Calculated properties

| crystal | space group | case | method | volume [Å³ per atom] |
|---|---|---|---|---|
| MoW₂Se₃STe₂ | P1, no. 1 | P1 ordered phase, 38% dissimilar pairs | r2SCAN+D3(BJ) | 21.8 |